First-principles data

compound; symmetry; case; method; result
rhombohedral ZnCdC₂O₆; R32; 2 + 2 superlattice; SevenNet-l3i5+D3(BJ) (machine-learned potential); formation energy -1.42 eV/atom
tetragonal CsSnICl₂; P4/mmm; -; PBE; "hole mass (harmonic mean over directions) 0.077 m_e; shear modulus (Hill average) 8.87 GPa; Young's modulus (Hill average) 23.18 GPa; elastic constant C11 45.66 GPa; elastic constant C12 11.71 GPa; elastic constant C13 6.22 GPa"